Computed values

When In substitutional at the S site of freestanding single-layer 2H-MoS2 is calculated with HSE06 (remark: not checked against measurements), the formation energy when neutral (from solid In and α-S) is 2.90 eV.
When Se-site Ni in free-standing InSe single layer is calculated with r2SCAN+rVV10 (remark: the same atoms are lower as another defect; not checked against measurements), the formation energy when neutral (from fcc Ni and solid Se) is 3.74 eV.
When interstitial vanadium inside the layer in free-standing monolayer 2H-WSe2 is calculated with HSE06 (remark: the same atoms are lower as another defect; a hybrid suits the metal reservoir poorly; not checked against measurements), the formation energy when neutral (from bcc V) is 3.05 eV.
We ran r2SCAN+rVV10 on atomic sulfur adsorbed on suspended monolayer 2H-WS2 subjected to 4% equibiaxial tension (remark: not checked against measurements) and found that its formation energy when neutral (from α-S) is 1.14 eV, its formation energy when neutral (W-rich) is 2.34 eV and its formation energy when neutral (S-rich) is 1.14 eV.
When Pd on Pt's site in free-standing monolayer 1T-PtSe2 is calculated with HSE06 (remark: a hybrid suits the metal reservoir poorly; a lower bound, as the guest's own compounds aren't counted; not checked against measurements), the formation energy when neutral (Pt-rich, with Pd from fcc Pd) is 0.63 eV and the formation energy when neutral (Se-rich, with Pd from fcc Pd) is -0.93 eV.
When Au on Mo's site in free-standing monolayer 2H-MoTe2 is calculated with HSE06 (remark: not checked against measurements), the formation energy when neutral (from fcc Au and bcc Mo) is 3.50 eV.
When gold adatom on a free-standing trigonal-prismatic (2H) WTe2 monolayer is calculated with r2SCAN+rVV10 (remark: not checked against measurements), the formation energy when neutral (from fcc Au) is 2.51 eV.
When Janus 2H WSSe monolayer (no substrate) with substitutional Ta_W is calculated with r2SCAN+rVV10 (remark: not checked against measurements), the formation energy when neutral (from bcc Ta and bcc W) is -0.66 eV.
When Y on N's site in free-standing monolayer h-BN is calculated with rev-vdW-DF2 (remark: the same atoms are lower as another defect; not checked against measurements), the formation energy when neutral (from hcp Y and N2 gas) is 9.48 eV.